Simulation summary

* Y₈Si₃Te₄Se (space group R3̄m, No. 166), neutral C interstitial, 32-atom cell, chemical potentials of the pure elements: rMS-RPBEl (remark: doubtful: it includes the strain energy of another functional's geometry) formation energy 1.9 eV
* ZrNi₆Si₄ (space group P6̄m2, No. 187), Ga-on-Si substitution (6-fold site), 1 out of 12: HSE06 substitution energy 0.6 eV
* Mg₃V₂O₈ (magnesium orthovanadate) (space group Cmce, No. 64), H-on-O substitution (site 1 of 3), 1 out of 16: PBE0 (remark: doubtful) calculated widest gap near the Fermi level 3.276 eV [experiment: undoped Mg3V2O8 (Cmce): optical gap = 3.85 eV (fundamental absorption boundary, optical absorption)]
* VS₂ (vanadium disulfide) (space group Cmce, No. 64), free-standing 2D crystal, 1 layer thick: rev-vdW-DF2 mean distance to the nearest neighbour 2.353 Å, height between the outermost atoms 2.977 Å, lattice constant a 3.156 Å